Simulation summary

gas-phase electron-impact dissociative ionization Rh(OH)3 + e⁻ → OH⁺ + Rh(OH)2 + 2e⁻; PBE0-D3(BJ)//ωB97X-D3(BJ) (remark: not checked against measurements); minimum energy thermochemically required for the reaction at 0 K: 15.60 eV
ionizing collision of an electron with a free C2F5I molecule producing C2F5 + I⁺ + 2e, parent molecule: pentafluoroiodoethane; PBE0-D3(BJ)//ωB97X-D3(BJ); minimum energy thermochemically required for the reaction at 0 K: 12.50 eV
ionizing collision of an electron with a free SiFI molecule producing SiI + F⁺ + 2e; PBE0-D3(BJ)//ωB97X-D3(BJ) (remark: not checked against measurements); minimum energy thermochemically required for the reaction at 0 K: 23.36 eV
dissociative electron capture by gaseous IrO(OH) to give Ir(OH)⁻ and atomic oxygen; r2SCAN-D4//ωB97X-D3(BJ) (remark: not checked against measurements; a ground state's spin is unsure); minimum energy thermochemically required for the reaction at 0 K: 4.78 eV
gas-phase dissociative ionization e⁻ + Y(iPr-fmd)2 → Y(iPr-fmd) + iPr-fmd⁺ (rearranged) + 2 e⁻, iPr-fmd: N,N'-diisopropylformamidinato; r2SCAN-D4//ωB97X-D3(BJ) (remark: not checked against measurements); minimum energy thermochemically required for the reaction at 0 K: 10.64 eV
polar dissociation of an isolated AlCl2(NSi2H6) molecule by electron impact to isomerized AlCl(NSi2H6)⁺ and Cl⁻; PBE0-D3(BJ)//ωB97X-D3(BJ) (remark: not checked against measurements); minimum energy thermochemically required for the reaction at 0 K: 8.28 eV
neutral loss of NH2 on electron ionization of gaseous Nb(NH2)4 (products: Nb(NH2)3⁺ + NH2 + 2 e⁻); B2GP-PLYP-D3(BJ)//ωB97X-D3(BJ) (remark: not checked against measurements); minimum energy thermochemically required for the reaction at 0 K: 9.67 eV
the gas-phase dissociative ionization e⁻ + ReF5 → ReF4⁺ + F + 2 e⁻; PBE0-D3(BJ)//ωB97X-D3(BJ) (remark: not checked against measurements); minimum energy thermochemically required for the reaction at 0 K: 13.72 eV
ionizing collision of an electron with a free PCl2(SH) molecule producing PCl(SH) + Cl⁺ + 2e; r2SCAN-D4//ωB97X-D3(BJ) (remark: not checked against measurements); minimum energy thermochemically required for the reaction at 0 K: 16.23 eV
gas-phase dissociative electron attachment e⁻ + In(OEt) → In⁻ + OEt; PBE0-D3(BJ)//ωB97X-D3(BJ) (remark: not checked against measurements; an atom's spin-orbit lowering may be too small; a structure keeps a stray imaginary mode); minimum energy thermochemically required for the reaction at 0 K: 2.84 eV
gas-phase dissociative ionization e⁻ + dmbd → CH3C(CH2)CCH2⁺ + CH3 + 2 e⁻, parent molecule: 2,3-dimethyl-1,3-butadiene; ωB97M-V//ωB97X-D3(BJ); minimum energy thermochemically required for the reaction at 0 K: 11.03 eV
electron-induced dipolar dissociation of gaseous AlOF into O⁻ and AlF⁺; PBE0-D3(BJ)//ωB97X-D3(BJ) (remark: not checked against measurements); minimum energy thermochemically required for the reaction at 0 K: 12.18 eV